DFT results

formula  space group  system  method  remark  result
tetragonal Sn2CdBeAs4  No. 121  free holes  HSE06+SOC  -  Seebeck coefficient α for a doping density of 1e+18/cm³ at 600 K 540 μV/K; Seebeck coefficient α for a doping density of 1e+19/cm³ at 600 K 359 μV/K; Seebeck coefficient α for a doping density of 1e+20/cm³ at 600 K 191 μV/K; Seebeck coefficient α for a doping density of 1e+21/cm³ at 600 K 76 μV/K
CuRuF7  Imma  -  r²SCAN  without LO-TO splitting  highest optical phonon frequency at Γ 710 cm^-1